Calculations on the gas-phase ion-pair formation e⁻ + P2 → P⁺ + P⁻ + e⁻ (parent molecule: diphosphorus) with CCSD(T)//ωB97X-D3(BJ) (remark: not checked against measurements) yield a 0 K thermochemical limit for the reaction of 14.64 eV.

Calculations on the gas-phase dissociative electron attachment e⁻ + TiH4 → TiH3 + H⁻ with CCSD(T)//ωB97X-D3(BJ) (remark: not checked against measurements) yield a 0 K thermochemical limit for the reaction of 1.66 eV.